Simulation summary

At the DFT (PBEsol) level, Y2O3 (yttrium oxide) (R-3c) shows a formation enthalpy of -3.6 eV atom⁻¹. Experiment gives Y2O3 (cubic, Ia-3) a formation enthalpy of -1905 kJ/mol (298 K). According to r2SCAN meta-GGA, intermetallic Mg4IrCu (I422) (at 2.5 GPa) has a unit-cell parameter a of 6.265 Å, a c of 5.320 Å, a density ρ of 5.613 g/cc, an average nearest-neighbor distance of 2.665 Å, a minimum first-shell coordination distance d_min of Mg of 2.668 Å and a distance from magnesium to the furthest atom in its first coordination sphere of 3.448 Å. According to DFT (PBEsol), intermetallic ScHfSn (P4/nmm) has a density of electronic states g(E) within roughly 0.2 eV on either side of the Fermi level of 0.685 states/eV per atom, a ħω_p (directional average) of 3.004 eV, an in-plane Drude plasma frequency of 3.476 eV, an intraband plasma energy for polarisation parallel to the c axis of 1.705 eV, a bulk resistivity × MFP, directional mean of 19.17 10⁻¹⁶ Ω m² and an in-plane ρλ product of 14.61 10⁻¹⁶ Ω m². At the rVV10 level, In2BaCl2Br2 (C2/m) (on the lattice of In2PbCl2Br2) shows a calculated smallest direct gap of 2.434 eV.